First-principles data

FeTaTe2 [Cm] by r2SCAN+rVV10 shifted to the HSE06 gap → refractive index (589 nm, 5° from c) 3.17, refractive index at 589 nm for light polarized along b 3.78, refractive index at 589 nm for light polarized almost perpendicular to the bc plane 4.05
SrAgAlF₆ [P-31c] by r2SCAN shifted to the HSE06 gap → no(589 nm) 1.49, refractive index at 589 nm for light polarized along c 1.48
KCoScBr₆ [C2] by r2SCAN+U+rVV10 shifted to the HSE06 gap → refractive index at 589 nm for light polarized along c 1.88, refractive index at 589 nm for light polarized along b 1.92, refractive index along the a axis at 589 nm 1.92
C₈H₂N₁₀O₉ [Fdd2] by r2SCAN+rVV10 shifted to the HSE06 gap → refractive index along the a axis at 589 nm 2.10, refractive index at 589 nm for light polarized along b 1.63, refractive index at 589 nm for light polarized along c 1.89
ZnInON [Pmc2₁] by r2SCAN shifted to the HSE06 gap → refractive index along the a axis at 589 nm 2.28, refractive index at 589 nm for light polarized along b 2.38, refractive index at 589 nm for light polarized along c 2.54
K₃CuCl₅ [Ibam] by r2SCAN+rVV10 shifted to the HSE06 gap → refractive index along the a axis at 589 nm 1.76, refractive index at 589 nm for light polarized along b 1.75, refractive index at 589 nm for light polarized along c 1.84
FrNiAlF₆ [Imma] by r2SCAN+U shifted to the HSE06 gap → refractive index along the a axis at 589 nm 1.51, refractive index at 589 nm for light polarized along b 1.52, refractive index at 589 nm for light polarized along c 1.51
PaO₂Cl [Cmcm] by r2SCAN+rVV10 shifted to the HSE06 gap → refractive index along the a axis at 589 nm 2.06, refractive index at 589 nm for light polarized along b 2.01, refractive index at 589 nm for light polarized along c 2.13
Ag2NiInF7 [Imma] by r2SCAN+U shifted to the HSE06 gap → refractive index along the a axis at 589 nm 1.61, refractive index at 589 nm for light polarized along b 1.60, refractive index at 589 nm for light polarized along c 1.60
Cs₂USBr₅ [I4mm] by r2SCAN+U shifted to the HSE06 gap → no(589 nm) 1.91, refractive index at 589 nm for light polarized along c 2.05
C₉H₁₀CuN₆O [P-1] by r2SCAN+rVV10 shifted to the HSE06 gap → 589 nm refractive index along an indicatrix axis inclined at 31° to a 1.59, real part of the refractive index at 589 nm with the electric field 14° off the b axis 1.96, refractive index (589 nm, 44° from c) 2.35
MgZn₂F₆ [P-31m] by r2SCAN shifted to the HSE06 gap → no(589 nm) 1.48, refractive index at 589 nm for light polarized along c 1.46
TlYS₂ [R-3m] by r2SCAN+rVV10 shifted to the HSE06 gap → no(589 nm) 2.71, refractive index at 589 nm for light polarized along c 2.82
FeSn2F6 [P-1] by r2SCAN+U+rVV10 shifted to the HSE06 gap → refractive index at 589 nm for light polarized almost perpendicular to the bc plane 1.81, refractive index (589 nm, 52° from c) 1.89, real part of the refractive index at 589 nm with the electric field 24° off the b axis 1.90
CsBeAuS₂ [Cmme] by r2SCAN+rVV10 shifted to the HSE06 gap → refractive index along the a axis at 589 nm 3.54, refractive index at 589 nm for light polarized along b 2.21, refractive index at 589 nm for light polarized along c 2.59
CsTlBeBr₄ [P2₁/m] by r2SCAN shifted to the HSE06 gap + SOC → refractive index at 589 nm for light polarized along b 1.93, refractive index approximately perpendicular to (001) at a wavelength of 589 nm 1.97, 589 nm refractive index along an indicatrix axis inclined at 6° to a 1.99